## ZrGeSb (space group P4/nmm), (001) surface
r²SCAN+rVV10 results
electron work function: 4.96 eV

## tetragonal BaNi2As2 (space group I4/mmm), (103) surface, no spin
r²SCAN+rVV10 results
electron work function: 3.62 eV

## HfBe2 (space group P6/mmm), (11-22) surface
DFT-r2SCAN results
electron work function: 4.00 eV

## PdCd (space group P4/mmm), (110) surface
DFT-PBE results
electron work function: 4.19 eV

## tetragonal lanthanum platinum germanide LaPtGe (space group No. 109), (110) facet
r²SCAN+rVV10 results
electron work function: 3.62 eV

## trigonal CsLa$_{2}$H$_{2}$S$_{2}$ (space group No. 164), (01$\bar{1}$5) facet
DFT-r2SCAN results
electron work function: 2.22 eV

## tetragonal Sc$_{2}$Au$_{3}$ intermetallic (space group No. 139), (001) facet
DFT-r2SCAN results
electron work function: 4.66 eV

## monoclinic actinium gold silicide Ac$_{3}$Au$_{2}$Si$_{2}$ (space group No. 12), (100) facet
DFT-r2SCAN results
electron work function: 2.40 eV

## Cr3Si-type Mo$_{3}$Sn, (110) facet
DFT-r2SCAN results
electron work function: 4.52 eV

## hexagonal NbRh$_{3}$ intermetallic (space group No. 194), (0001) facet
DFT-PBE results
electron work function: 4.88 eV

## Th2CN (space group I41/amd), (001) surface
DFT-PBE results
electron work function: 1.89 eV

## tetragonal zirconium tin telluride ZrSnTe (space group No. 129), (001) facet
r²SCAN+rVV10 results
electron work function: 4.74 eV